DFT results

Q: What does transition-state theory on optB88-vdW//r2SCAN+rVV10 give for bis(2,4-dimethylpentadienyl)ruthenium adsorbed on amorphous Al2O3 film surface with an areal OH density of 7.2/nm² (in-plane cell area 2.22 nm², pressure of the gas 10 Pa) (remark: not checked against measurements; one patch of a glass that a learned potential made; the slab has a lower form)?
A: The log10(θ) at adsorption-desorption equilibrium for the intact molecule, 250 °C, reactions ignored is -2.2.

Q: What does transition-state theory on r2SCAN+rVV10 give for tetrakis(dimethylamido)hafnium adsorbed on a full inhibitor layer of isopropanol (bound by iPrOH + OH* → C3H7O* + H2O; 5.0 per nm²), less one molecule per cell, on amorphous HfO2 film surface with an areal OH density of 6.7/nm² (in-plane cell area 1.19 nm², pressure of the gas 10 Pa) (remark: not checked against measurements; one patch of a glass that a learned potential made; with estimated vibrations)?
A: The log10(θ) at adsorption-desorption equilibrium for the intact molecule, 250 °C, reactions ignored is -9.1.